rock-salt TaC (Fm-3m) by GGA-PBE -> formation energy from the elements -0.65 eV/atom; vs expt.: formation enthalpy -34.6 kcal/mol, or -0.75 eV/atom (298 K)
tetragonal Hf3Ge2 (P4/mbm), (100) facet, d_slab = 14.2 Å by GGA-PBEsol -> near-Fermi-level density of states (DOS, window half-width ≈ 0.2 eV) 0.809 states/eV per atom
monoclinic Mo3WS8 (Cm) by r2SCAN+D3(BJ) -> reciprocal of the direction-averaged inverse hole effective mass 0.700 mₑ
rock-salt ScSb (Fm-3m), (001) facet, d_slab = 14.7 Å by GGA-PBEsol (remark: doubtful: it includes the strain energy of another functional's geometry) -> γ_surf 0.71 J/m^2
cubic BiRb2AsO6 (Fm-3m) by DFT-LDA -> formation energy from the elements -1.23 eV/atom
trigonal Te, (10-11) facet, d_slab = 8.4 Å by revPBE (remark: doubtful: it includes the strain energy of another functional's geometry) -> γ_surf 0.35 J/m^2
hexagonal diamond Sn, (0001) facet, film thickness: 18.9 Å, termination: H by PET-OMAD-S (machine-learned potential) -> surface energy γ relative to the bulk crystal and gas-phase H2 0.412 J/m^2
Mg3Zn2O5 (C2/m) by GGA-PBE -> computed maximum bandgap in the neighbourhood of the Fermi energy 2.368 eV, computed energy separation between the highest filled and lowest empty states 2.368 eV
trigonal MgCdSTe (P3m1) by HSE06@PBE -> computed direct band gap 1.409 eV
monoclinic AgAsO2 (C2), (001) facet, d_slab = 18.9 Å by WC -> computed direct band gap 2.364 eV
monoclinic TiGe2O6 (C2), (001) facet, d_slab = 17.6 Å by GGA-PBE -> computed direct band gap 3.902 eV
tetragonal GaMnGe (P4/nmm) by GGA-PBEsol -> near-Fermi-level density of states (DOS, window half-width ≈ 0.2 eV) 0.558 states/eV per atom, spin polarization ratio near the Fermi energy 4.44 %, maximum spin magnetic moment on a single atom 2.160 μB; vs expt.: ordered moment 1.66 μB (Cu2Sb type, for Mn, M(I) site)
orthorhombic HInO2 (Pmn2_1), O-site P (4-fold site), 1 in every 16 substituted by SevenNet-l3i5 (machine-learned potential) -> energy of substitution 4.77 eV
rhombohedral AgNaClBr (R3m), (11-20) facet, d_slab = 6.2 Å by GGA-PBE -> electron affinity (EA) 3.01 eV
orthorhombic TiVGe2 (Immm), (100) facet, d_slab = 5.3 Å by GGA-PBE -> vacuum work function 4.17 eV
trigonal Sn4Cu3Au (P-3m1), Sn-site Ge (next to 3 Au and 3 Cu), 25% Ge substitution by WC -> near-Fermi-level density of states (DOS, window half-width ≈ 0.4 eV) 0.334 states/eV per atom
triclinic Al5GaAs4Sb2 (P1), Al-site Si (site 3 of 5), 1 in every 10 substituted by GGA-PBEsol -> lattice constant a 4.144 Å, b lattice parameter 7.161 Å, c-axis length 10.84 Å, mean dopant–neighbour distance over the 4 closest atoms 2.455 Å, change in average atomic volume -0.289 %
hexagonal GaS (P6_3mc) by HSE06@PBE -> computed VBM–CBM gap 2.25 eV; vs expt.: GaS (β): band gap 2.5 eV (indirect)
Co5Fe2, (100) surface slab, parent-cubic {310} orientation, with a thickness of about 8 Å by PW91 -> vacuum work function 4.33 eV
rhombohedral AlInS3 (R32), In-site Ge, 1 in every 6 substituted by PBE+D3(BJ) -> computed maximum bandgap in the neighbourhood of the Fermi energy 0.588 eV, computed energy separation between the highest filled and lowest empty states 0.000 eV
CoCuSn (P63/mmc), (11-20) surface, 8.5 Å film by GGA-PBEsol -> vacuum work function 4.59 eV
monoclinic Zn3MgO4 (Cm) by GGA-PBEsol -> lattice constant a 11.79 Å, b lattice parameter 3.252 Å, c-axis length 5.604 Å, mass density 4.995 g cm⁻³, nearest-neighbor distance averaged over all atoms 1.967 Å, interaxial angle β in the conventional cell 118.4 degrees
monoclinic LaCN2Cl (P2_1/m) by GGA-PBEsol -> formation energy from the elements -1.34 eV/atom
orthorhombic Zn2MgSe3 (Imm2), (010) facet, d_slab = 18.3 Å by TPSS -> ionization energy 6.08 eV